Simulation summary

Crystal	Symmetry	Case	Method	Near-Fermi-level density of states (DOS, window half-width ≈ 0.4 eV) [states/eV per atom]
Sr5InGa5	P-6m2	neutral Sr self-interstitial, supercell of 33 atoms	mBEEF	0.457
WAl5	P6322	Ta replacing W, 1/6 substitution	GGA-PBEsol	0.190
MgZr4Cu	P4/mmm	neutral Zr-on-Cu antisite, 24-atom cell	HSE06 hybrid DFT	0.755
TaPd2	Immm	W substituting for Pd, 1 in 18	r2SCAN meta-GGA	0.630